Relaxed structures from a DFT study of C on Zn's site in MgZn3Se4 (P-43m)

They can include metastable forms and reference structures, such as a clean host or a free molecule. Learned potentials proposed many of the starting structures, and made any amorphous part.

A periodic cell (CMg6Se24Zn17), relaxed in DD-RSH-CAM:
48
Lattice="-5.7376 -5.7376 5.7376 -5.7376 5.7376 5.7376 -5.7376 0 -11.4751" pbc="T T T"
Zn -8.575 0.03 -8.61
Se -7.102 1.567 -7.307
Se -10 -1.446 -7.209
Mg -5.742 0.046 -5.779
Zn -8.573 2.876 -5.771
Mg -11.478 -5.693 -5.695
Zn -8.644 -2.865 -5.703
Mg -11.468 -0.046 -5.694
Se -7.188 -1.44 -4.306
Se -10.001 1.467 -4.296
Se -12.933 4.276 -4.276
Se -10.126 -4.165 -4.168
Se -12.832 -1.569 -4.166
C -11.484 -2.87 -2.866
Zn -14.308 -0.043 -2.854
Zn -8.641 -0.036 -2.881
Zn -2.871 0.006 -2.872
Zn -11.478 2.858 -2.867
Zn -5.749 2.877 -2.857
Se -10.114 -1.552 -1.564
Se -7.196 -4.271 -1.469
Se -4.276 -1.466 -1.464
Se -7.221 1.439 -1.471
Se -10.023 4.278 -1.46
Se -15.768 -1.439 -1.431
Se -12.953 1.463 -1.438
Zn -8.645 -2.865 -0.043
Mg -11.48 -0.041 -0.035
Mg -5.74 0.001 -0.004
Zn -8.611 2.86 -0.002
Se -7.21 -1.471 1.436
Se -10.023 1.431 1.44
Se -10.026 -4.264 1.46
Se -12.957 -1.441 1.472
Se -4.284 1.466 1.467
Se -7.2 4.271 1.463
Zn -11.472 2.869 2.844
Zn -5.725 -2.867 2.852
Zn -14.386 0.035 2.872
Zn -8.604 -0.011 2.868
Zn -5.743 2.867 2.893
Se -7.19 -4.267 4.273
Se -10.001 -1.469 4.3
Se -7.186 1.426 4.303
Mg -11.476 0.002 5.74
Zn -8.602 2.859 5.736
Zn -8.572 -2.872 5.773
Se -9.988 1.432 7.206

A periodic cell (CMg6Se24Zn17, charge -1, net moment 1 μB), relaxed in DD-RSH-CAM with forces of up to 0.22 eV/Å left:
48
Lattice="-5.7376 -5.7376 5.7376 -5.7376 5.7376 5.7376 -5.7376 0 -11.4751" pbc="T T T"
Se -7.237 -1.452 -9.944
Se -7.332 1.617 -7.44
Se -10.049 -1.584 -7.082
Mg -5.65 0.142 -5.986
Zn -8.743 3.006 -5.819
Zn -8.414 -2.957 -5.742
Mg -11.482 -0.224 -5.524
Mg -11.835 -5.043 -5.015
Se -7.051 -1.332 -4.427
Se -9.951 1.404 -4.334
Se -9.691 -4.174 -4.157
Se -13.107 -1.728 -4.059
C -12.694 -3.579 -3.555
Zn -5.694 2.795 -2.951
Zn -5.716 -2.829 -2.94
Zn -8.577 -0.094 -2.863
Zn -2.87 -0.035 -2.869
Zn -11.409 2.84 -2.938
Zn -14.48 -0.101 -2.618
Se -10.021 -1.569 -1.613
Se -12.815 1.381 -1.529
Se -7.166 1.451 -1.505
Se -9.929 4.275 -1.548
Se -4.263 -1.486 -1.43
Zn -8.591 -2.807 -0.12
Mg -11.302 -0.086 -0.09
Mg -5.79 -0.039 -0.004
Zn -8.571 2.864 -0.025
Se -12.831 -1.549 1.343
Se -9.939 -4.301 1.376
Se -7.183 -1.511 1.492
Se -4.423 1.426 1.515
Se -9.966 1.452 1.451
Se -7.172 4.233 1.502
Zn -14.159 -0.043 2.772
Zn -5.753 -2.94 2.917
Zn -3.048 -0.1 2.914
Zn -8.57 -0.01 2.89
Zn -5.741 2.878 3.048
Se -10.077 -1.45 4.24
Se -7.273 -4.28 4.32
Se -12.834 1.468 4.268
Se -7.163 1.325 4.435
Se -4.587 4.453 4.532
Zn -8.789 -2.919 5.713
Mg -11.466 -0.002 5.787
Zn -8.585 2.838 5.785
Se -9.967 1.394 7.276

A periodic cell (CMg6Se24Zn17, charge -2, net moment 2 μB), relaxed in DD-RSH-CAM with forces of up to 0.12 eV/Å left:
48
Lattice="-5.7376 -5.7376 5.7376 -5.7376 5.7376 5.7376 -5.7376 0 -11.4751" pbc="T T T"
Se -7.178 1.608 -7.357
Se -10.085 -1.266 -7.071
Zn -8.604 -2.81 -5.964
Mg -5.808 0.092 -5.877
Zn -8.698 2.918 -5.878
Se -10.228 1.525 -4.668
Se -9.975 -4.259 -4.441
Se -7.211 -1.412 -4.409
Se -4.35 1.404 -4.254
Mg -11.557 -2.628 -3.255
Zn -8.911 0.049 -3.336
Zn -11.436 2.873 -3.082
Zn -5.785 -2.704 -2.874
Zn -2.889 -0.023 -2.86
Zn -5.859 2.885 -2.908
C -10.22 -1.223 -2.394
Se -7.375 1.426 -1.62
Se -12.922 1.472 -1.638
Se -7.22 -4.246 -1.522
Se -10.083 4.318 -1.544
Se -4.333 -1.387 -1.416
Se -9.721 -1.239 -0.656
Zn -8.652 2.899 -0.101
Mg -5.88 0.084 -0.048
Mg -11.637 0.218 0.099
Zn -8.377 -3.082 0.28
Se -13.024 -1.425 1.396
Se -1.515 -1.374 1.405
Se -4.359 1.498 1.396
Se -7.245 4.318 1.371
Se -10.062 1.613 1.495
Se -7.136 -1.414 1.576
Zn -14.423 0.037 2.8
Zn -2.965 0.021 2.879
Zn -8.606 0.127 2.918
Zn -5.85 2.856 2.857
Zn -5.609 -2.752 2.998
Se -7.236 -4.234 4.222
Se -10.107 -1.436 4.169
Se -7.148 1.437 4.313
Mg -5.765 -5.719 5.648
Zn -8.67 -2.805 5.708
Mg -11.469 0.037 5.689
Zn -8.566 2.853 5.655
Se -7.247 -1.217 6.778
Se -10.074 1.552 7.148
Zn -8.59 -0.031 8.371
Se -10.057 -1.37 9.852

A periodic cell (CMg6Se24Zn17, charge -3, net moment 1 μB), relaxed in DD-RSH-CAM with forces of up to 0.10 eV/Å left:
48
Lattice="-5.7376 -5.7376 5.7376 -5.7376 5.7376 5.7376 -5.7376 0 -11.4751" pbc="T T T"
Se -7.214 1.578 -7.358
Se -10.067 -1.281 -7.037
Zn -8.579 -2.794 -5.882
Mg -5.878 0.029 -5.87
Zn -8.65 2.984 -5.896
Se -10.271 1.659 -4.752
Se -10.002 -4.197 -4.356
Se -7.301 -1.356 -4.319
Se -4.415 1.323 -4.221
Zn -9.139 0.218 -3.241
Zn -11.495 2.918 -3.103
Zn -5.827 -2.79 -2.959
Mg -11.465 -2.487 -2.979
Zn -2.935 -0.059 -2.803
C -10.244 -0.993 -2.098
Se -7.374 1.604 -1.708
Se -12.928 1.514 -1.625
Se -10.085 4.358 -1.596
Se -4.433 -1.434 -1.433
Se -8.998 -1.195 -0.705
Mg -11.336 -0.04 -0.392
Mg -6.162 -0.023 -0.15
Zn -8.695 2.925 -0.106
Zn -8.414 -3.219 0.375
Se -12.884 -1.33 1.227
Se -4.49 1.423 1.324
Se -1.58 -1.344 1.381
Se -10.12 1.516 1.358
Se -7.281 4.317 1.402
Se -7.091 -1.523 1.696
Zn -14.342 0.034 2.728
Zn -11.563 -2.75 2.759
Zn -8.62 0.115 2.848
Zn -3.047 0.04 2.851
Zn -5.852 2.841 2.854
Zn -5.565 -2.818 3.083
Se -10.052 -1.446 4.184
Se -12.923 1.406 4.236
Se -7.25 -4.28 4.266
Se -7.209 1.447 4.29
Zn -8.624 2.867 5.636
Mg -5.739 -5.704 5.704
Mg -11.455 -0.021 5.707
Zn -8.682 -2.859 5.769
Se -7.225 -1.306 6.867
Se -10.076 1.529 7.153
Zn -8.552 0.003 8.377
Se -10.065 -1.335 9.834

A periodic cell (CMg6Se24Zn17, charge -4), relaxed in DD-RSH-CAM with forces of up to 0.11 eV/Å left:
48
Lattice="-5.7376 -5.7376 5.7376 -5.7376 5.7376 5.7376 -5.7376 0 -11.4751" pbc="T T T"
Se -7.201 1.567 -7.378
Se -10.089 -1.242 -7.005
Mg -5.877 0.036 -5.858
Zn -8.605 2.984 -5.901
Zn -8.598 -2.746 -5.844
Se -10.272 1.7 -4.764
Se -9.995 -4.232 -4.369
Se -7.287 -1.341 -4.3
Se -4.37 1.353 -4.263
Zn -9.303 0.151 -3.236
Zn -11.511 2.914 -3.088
Zn -5.807 -2.79 -2.981
Mg -11.344 -2.459 -2.934
Zn -2.953 -0.044 -2.807
C -10.311 -0.941 -1.995
Se -7.369 1.653 -1.755
Se -13 1.583 -1.615
Se -10.089 4.366 -1.596
Se -4.456 -1.415 -1.429
Se -8.933 -1.169 -0.636
Mg -11.319 0.033 -0.457
Mg -6.363 -0.118 -0.236
Zn -8.676 2.924 -0.126
Zn -8.337 -3.208 0.301
Se -12.848 -1.311 1.198
Se -4.548 1.38 1.289
Se -1.601 -1.34 1.389
Se -10.093 1.529 1.355
Se -7.281 4.323 1.411
Se -7.051 -1.558 1.761
Zn -11.53 -2.732 2.735
Zn -14.325 -0.006 2.7
Zn -8.607 0.091 2.822
Zn -5.847 2.818 2.84
Zn -3.075 0.06 2.852
Zn -5.534 -2.836 3.131
Se -10.024 -1.457 4.197
Se -12.874 1.35 4.191
Se -7.247 -4.299 4.289
Se -7.235 1.462 4.287
Zn -8.648 2.884 5.634
Mg -11.441 -0.042 5.71
Zn -8.693 -2.891 5.807
Se -7.222 -1.354 6.913
Se -10.074 1.519 7.161
Zn -8.531 0.005 8.393
Se -10.06 -1.354 9.825
Mg -11.472 0.001 11.443

A periodic cell (CMg6Se24Zn17, charge -2), relaxed in DD-RSH-CAM with forces of up to 0.13 eV/Å left:
48
Lattice="-5.7376 -5.7376 5.7376 -5.7376 5.7376 5.7376 -5.7376 0 -11.4751" pbc="T T T"
Se -7.185 1.583 -7.346
Se -10.081 -1.296 -7.099
Zn -8.595 -2.83 -5.981
Mg -5.857 0.041 -5.86
Zn -8.671 2.964 -5.911
Se -10.256 1.611 -4.747
Se -9.956 -4.283 -4.456
Se -7.279 -1.425 -4.381
Se -4.43 1.326 -4.195
Zn -9.006 0.148 -3.38
Mg -11.457 -2.668 -3.145
Zn -11.441 2.913 -3.112
Zn -5.845 -2.725 -2.855
Zn -5.843 2.917 -2.884
Zn -2.905 -0.057 -2.829
C -10.052 -1.239 -2.371
Se -12.888 1.465 -1.665
Se -7.382 1.484 -1.645
Se -7.29 -4.229 -1.468
Se -10.09 4.324 -1.549
Se -4.374 -1.411 -1.406
Se -9.436 -1.064 -0.669
Mg -5.941 0.085 -0.067
Zn -8.668 2.898 -0.095
Mg -11.599 0.208 0.064
Zn -8.545 -3.116 0.355
Se -12.98 -1.41 1.372
Se -1.538 -1.361 1.383
Se -4.378 1.492 1.371
Se -7.262 4.312 1.382
Se -10.082 1.603 1.505
Se -7.156 -1.452 1.567
Zn -14.402 0.032 2.797
Zn -2.988 0.025 2.857
Zn -8.597 0.116 2.913
Zn -5.842 2.851 2.85
Zn -5.611 -2.785 2.978
Se -7.246 -4.242 4.217
Se -10.086 -1.42 4.202
Se -7.149 1.434 4.305
Mg -5.766 -5.722 5.634
Zn -8.577 2.848 5.639
Zn -8.636 -2.801 5.737
Mg -11.502 0.043 5.691
Se -7.165 -1.269 6.845
Se -10.064 1.532 7.134
Zn -8.567 -0.035 8.344
Se -10.05 -1.349 9.821

A periodic cell (CMg6Se24Zn17, charge -2), relaxed in DD-RSH-CAM:
48
Lattice="-5.7376 -5.7376 5.7376 -5.7376 5.7376 5.7376 -5.7376 0 -11.4751" pbc="T T T"
Se -7.185 1.59 -7.355
Se -10.077 -1.293 -7.09
Zn -8.59 -2.825 -5.979
Mg -5.837 0.062 -5.873
Zn -8.674 2.953 -5.896
Se -10.239 1.582 -4.711
Se -9.957 -4.287 -4.467
Se -7.243 -1.42 -4.397
Se -4.406 1.36 -4.216
Zn -8.958 0.106 -3.374
Mg -11.498 -2.671 -3.21
Zn -11.44 2.905 -3.101
Zn -5.83 -2.715 -2.853
Zn -5.849 2.909 -2.888
Zn -2.906 -0.043 -2.838
C -10.107 -1.27 -2.398
Se -12.894 1.467 -1.658
Se -7.38 1.464 -1.634
Se -10.084 4.324 -1.552
Se -7.268 -4.232 -1.48
Se -4.367 -1.395 -1.405
Se -9.541 -1.111 -0.677
Mg -5.928 0.081 -0.055
Zn -8.671 2.9 -0.091
Mg -11.598 0.223 0.079
Zn -8.495 -3.095 0.33
Se -12.986 -1.41 1.376
Se -1.53 -1.366 1.39
Se -4.375 1.492 1.38
Se -7.264 4.315 1.384
Se -10.075 1.614 1.518
Se -7.156 -1.437 1.581
Zn -14.402 0.034 2.797
Zn -2.984 0.021 2.861
Zn -8.598 0.122 2.929
Zn -5.846 2.852 2.851
Zn -5.613 -2.771 2.985
Se -7.243 -4.24 4.221
Se -10.1 -1.423 4.196
Se -7.143 1.445 4.319
Zn -8.58 2.854 5.647
Zn -8.654 -2.805 5.725
Mg -11.495 0.042 5.702
Se -7.202 -1.253 6.813
Se -10.067 1.541 7.145
Zn -8.569 -0.034 8.355
Se -10.046 -1.365 9.828
Mg -11.504 0.008 11.366

A periodic cell (CMg6Se24Zn17, charge +1, net moment 1 μB), relaxed in HSE06 with forces of up to 0.14 eV/Å left:
48
Lattice="-5.7376 -5.7376 5.7376 -5.7376 5.7376 5.7376 -5.7376 0 -11.4751" pbc="T T T"
Zn -8.588 0.063 -8.54
Se -7.22 1.539 -7.223
Zn -8.62 -2.738 -5.77
Mg -11.416 0.011 -5.759
Mg -5.827 0.075 -5.775
Zn -8.605 2.827 -5.742
Se -7.18 -1.463 -4.273
Se -10.053 1.508 -4.255
Se -10.165 -3.929 -4.119
Se -12.603 -1.625 -4.091
C -11.143 -2.544 -3.167
Zn -8.582 0.053 -2.973
Zn -2.906 -0.012 -2.902
Zn -11.503 2.92 -2.863
Zn -14.309 -0.019 -2.735
Se -10.157 -1.591 -1.789
Se -7.156 -4.273 -1.476
Se -4.273 -1.493 -1.487
Se -7.231 1.459 -1.481
Se -15.774 -1.411 -1.379
Se -12.957 1.514 -1.415
Se -10.051 4.3 -1.433
Mg -11.553 -0.074 -0.057
Zn -8.623 -2.985 -0.032
Mg -5.725 0.008 -0.023
Zn -8.628 2.856 -0.008
Se -7.239 -1.496 1.373
Se -10.016 1.371 1.396
Se -10.066 -4.246 1.465
Se -13.017 -1.421 1.501
Se -1.493 -1.433 1.48
Se -4.282 1.492 1.488
Se -7.229 4.262 1.455
Zn -5.722 -2.905 2.771
Zn -8.584 -0.031 2.847
Zn -11.428 2.837 2.809
Zn -11.494 -2.822 2.899
Zn -5.744 2.914 2.895
Zn -14.361 0.016 2.993
Se -7.192 -4.278 4.206
Se -4.314 -1.471 4.2
Se -9.939 -1.486 4.317
Se -7.193 1.442 4.265
Zn -8.567 -2.988 5.738
Zn -8.579 2.868 5.723
Mg -5.805 -5.645 5.804
Mg -11.449 -0.036 5.755
Se -9.916 1.389 7.195

A periodic cell (CMg6Se24Zn17, charge -1, atomic moments summing to 0.5 μB), relaxed in r2SCAN:
48
Lattice="-5.7376 -5.7376 5.7376 -5.7376 5.7376 5.7376 -5.7376 0 -11.4751" pbc="T T T"
Se -7.249 -1.444 -9.96
Se -7.353 1.64 -7.455
Se -10.037 -1.554 -7.128
Mg -5.653 0.153 -5.986
Zn -8.422 -2.929 -5.77
Zn -8.745 3.023 -5.817
Mg -11.483 -0.187 -5.57
Mg -11.846 -5.024 -5.037
Se -7.061 -1.335 -4.423
Se -9.95 1.434 -4.34
Se -9.675 -4.177 -4.213
C -12.702 -3.55 -3.575
Zn -5.707 2.816 -2.96
Zn -11.415 2.856 -2.958
Zn -5.714 -2.821 -2.946
Zn -8.569 -0.068 -2.881
Zn -2.865 -0.013 -2.891
Zn -14.474 -0.074 -2.668
Se -9.989 -1.521 -1.606
Se -12.837 1.418 -1.557
Se -9.926 4.292 -1.585
Se -7.105 -4.232 -1.487
Se -4.247 -1.468 -1.461
Se -7.183 1.48 -1.522
Zn -8.59 -2.77 -0.124
Mg -11.324 -0.049 -0.096
Mg -5.791 -0.021 -0.031
Zn -8.577 2.897 -0.044
Se -12.844 -1.53 1.348
Se -9.936 -4.264 1.375
Se -9.963 1.489 1.437
Se -7.196 -1.479 1.486
Se -4.41 1.457 1.484
Se -7.182 4.252 1.489
Zn -14.156 -0.008 2.756
Zn -5.756 -2.897 2.898
Zn -3.046 -0.067 2.877
Zn -8.585 0.016 2.87
Zn -5.739 2.89 3.007
Se -10.076 -1.43 4.208
Se -7.274 -4.246 4.284
Se -7.183 1.369 4.397
Se -4.547 4.445 4.468
Zn -8.79 -2.894 5.667
Mg -11.469 0.024 5.767
Zn -8.592 2.861 5.767
Se -9.977 1.441 7.261
Se -7.392 -1.699 7.367
